DFT results

Within HSE06, Fe4 Ga4 Y3(001) surface (space group No. 217) (thickness t = 7.3 Å) is found to have a theoretical Eg of 0.00 eV. Bi1 Hf1 O6 Sr2 (space group No. 14) was studied in r2SCAN (remark: doubtful: a missing or small moment may come from starting with too little spin, or none), where its theoretical Eg equals 0.00 eV. Mo5 V4(110) surface (space group No. 12) (thickness t = 3.7 Å) was studied in HSE06, where its theoretical Eg equals 0.00 eV. Within HSE06, N1 Ti1 Zr1 (space group No. 59) is found to have a theoretical Eg of 0.00 eV. Within HISS, Al4 Ni5 Zr1(110) surface (space group No. 123) (thickness t = 6.1 Å) is found to have a theoretical Eg of 0.00 eV. Within PBEsol, Mo3WSi4Ge4 (space group Immm) is found to have a theoretical Eg of 0.00 eV. Pb5Se5S (space group C2/m) was studied in PBEsol, where its theoretical Eg equals 0.00 eV. Ta3RhPt2 (space group P4/mmm) was studied in HSE06, where its theoretical Eg equals 0.00 eV. Within HISS, the (100) surface of Au6In2Sn (space group C2/m) (4.3 Å film) is found to have a theoretical Eg of 0.00 eV. Ag2 Bi1 O2 S2 Sb1 (space group No. 74) was studied in DD-r2SCANH, where its theoretical Eg equals 1.12 eV. In the lab, Pt (Fm-3m) shows a band gap of 0 eV (a metal, no gap). Within OFR2, Pt (space group Fm-3m) is found to have a theoretical Eg of 0.00 eV. Within rSCAN, a nanosheet of Pb5 Se6 Sn1 (space group No. 38) (layer number N = 1) is found to have a theoretical Eg of 1.50 eV. Ba2 Cu2 O3(100) surface (space group No. 12) (thickness t = 6.5 Å) was studied in HSE06, where its theoretical Eg equals 3.06 eV. Within HSE06, Bi1 In6 Ni4 Sb1 (space group No. 38) is found to have a theoretical Eg of 0.00 eV. The (0001) surface of PtAg (space group R-3m) (9.4 Å film) was studied in r2SCAN, where its theoretical Eg equals 0.00 eV. Sn4 Sr3 Zn2(110) surface (space group No. 12) (thickness t = 8.7 Å) was studied in BEEF-vdW, where its theoretical Eg equals 0.00 eV. Within PBEsol, the (11-20) surface of Cr4AuGaC2 (space group P-6m2) (7.1 Å film) is found to have a theoretical Eg of 0.00 eV. Within PBEsol, Pd4 Pt1(110) surface (space group No. 87) (thickness t = 8.7 Å) is found to have a theoretical Eg of 0.00 eV. Within TM, CrMn2Ni5 (space group I4/mmm) (remark: doubtful) is found to have a theoretical Eg of 0.00 eV. Within HSE06, Bi1 Sn3 Te4(10-10) surface (space group No. 166) (thickness t = 6.6 Å) is found to have a theoretical Eg of 0.00 eV. Within HISS, C1 O2 Ti6(001) surface (space group No. 58) (thickness t = 13.3 Å) is found to have a theoretical Eg of 0.00 eV. Ag1 Cu5 Pt4 (space group No. 123) was studied in HSE06, where its theoretical Eg equals 0.00 eV. Within HSE06, Al1 B1 N2(11-20) surface (space group No. 160) (thickness t = 4.3 Å) is found to have a theoretical Eg of 2.34 eV. Ba2 Se3(001) surface (space group No. 2) (thickness t = 6.5 Å) was studied in LDA, where its theoretical Eg equals 1.60 eV. Within PBEsol, Co2 Rh1(100) surface (space group No. 129) (thickness t = 3.9 Å) is found to have a theoretical Eg of 0.00 eV. Within HSE12, Ag1 In1 Ti1(100) surface (space group No. 12) (thickness t = 14.3 Å) is found to have a theoretical Eg of 0.00 eV. Within HSE06, Al4 Ga2 La1 Pd1 (space group No. 123) is found to have a theoretical Eg of 0.00 eV. Within HSE12s, Mg1 O3 V1(010) surface (space group No. 63) (thickness t = 5.1 Å) is found to have a theoretical Eg of 4.37 eV. Within HISS, the (100) surface of V8AlGe2 (space group C2/m) (10.8 Å film) is found to have a theoretical Eg of 0.00 eV. Within HSE06, In2 Pt5(010) surface (space group No. 66) (thickness t = 12.2 Å) is found to have a theoretical Eg of 0.00 eV. Within r2SCAN, Au1 Ca1 Ga1 In1 (space group No. 36) is found to have a theoretical Eg of 0.00 eV. Within HSE06, In1 Te4 Tl7 (space group No. 156) is found to have a theoretical Eg of 0.34 eV.